At the r2SCAN level, La3Ga4Ge [I4/mcm, no. 140] shows a number of electrons in occupied 5d states per La atom of 2.1, a La 5d-band center vs. EF (occupied states) of -1.80 eV, a number of electrons in occupied 4f states per La atom of 0.1, a La 4f-band center vs. EF (occupied states) of -1.09 eV, a number of electrons in occupied 4s states per Ga atom of 1.1 and a Ga 4s-band center vs. EF (occupied states) of -5.87 eV.
According to r2SCAN, Hf3ZnIn2 [P4/mmm, no. 123] has a number of electrons in occupied 5p states per In atom of 2.3 and an In 5p-band center vs. EF (occupied states) of -3.20 eV.
According to r2SCAN, ZrPd2Bi [P4/mmm] has a number of electrons in occupied 4d states per Zr atom of 2.8, a Zr 4d-band center vs. EF (occupied states) of -2.99 eV, a number of electrons in occupied 4d states per Pd atom of 9.3, a Pd 4d-band center vs. EF (occupied states) of -3.59 eV, a number of electrons in occupied 6s states per Bi atom of 1.8 and a Bi 6s-band center vs. EF (occupied states) of -11.14 eV.
According to r2SCAN, Au2CuAl [C2/m, no. 12] has a number of electrons in occupied 5d states per Au atom of 9.7, an Au 5d-band center vs. EF (occupied states) of -5.44 eV, a number of electrons in occupied 3d states per Cu atom of 9.8, a Cu 3d-band center vs. EF (occupied states) of -2.88 eV, a number of electrons in occupied 3p states per Al atom of 2.6 and an Al 3p-band center vs. EF (occupied states) of -4.56 eV.